Calculated properties

Cd4AsSe2Cl (Pm, no. 6) by r2SCAN+rVV10 -> theoretical Eg 0.3 eV
potassium indium phosphide K3InP2 (Ibam, no. 72) by DD-RSH-CAM with spin-orbit coupling -> theoretical Eg 2.0 eV
Hg3RhSe2F5 (C2/m, no. 12) by HSE06 -> theoretical Eg 2.3 eV
barium indium bromide BaIn2Br4 (Pmn2_1, no. 31) by HSE06 -> theoretical Eg 2.2 eV
HgSeO2F (P21/c) by HSE06 -> theoretical Eg 4.1 eV
rubidium calcium rhodium hydride RbCaRhH6 (F-43m, no. 216) by HSE06 -> theoretical Eg 4.2 eV
thallium bismuth chloride TlBiCl4 (P2/c, no. 13) by HSE06 -> theoretical Eg 3.9 eV
Pb3IBrF4 (I4mm) by r2SCAN+rVV10 -> theoretical Eg 2.9 eV
chromium niobium nitride CrNbN2 (P6_3/mmc, no. 194) by HSE06 -> theoretical Eg 0.1 eV
sodium lithium palladium phosphide NaLiPdP2 (Cmcm, no. 63) by HSE06 -> theoretical Eg 0.2 eV
BaYIO6 (P312, no. 149) by DD-r2SCANH with spin-orbit coupling -> theoretical Eg 5.9 eV
AlOI (Pmmn) by HSE06 -> theoretical Eg 3.1 eV